| compound | space group | case | theory | result |
|---|---|---|---|---|
| TiAgGe | - | film, in (10-10) orientation,, about 12 Å thick (on the ordered crystal's own axes) | PBEsol | calculated E_g 0.00 eV |
| Ta2Si | I4/mcm | (101) surface, 3.9 Å film | LDA | DOS near E_F (about ±0.2 eV) 0.839 states/eV per atom |
| W2TeCrO12 | Pm | - | PET-MAD-S 1.6 (machine-learned potential) | cell volume per atom 13.4 Å3/atom |
| TiNi2Zn2SiO8 | Imm2 | - | PBEsol | Poisson's ratio ν_H in the Hill approximation 0.349; longitudinal wave speed c_L in a polycrystal 7.264 km/s; aggregate shear-wave velocity V_S 3.494 km/s; θ_D^el 544.4 K |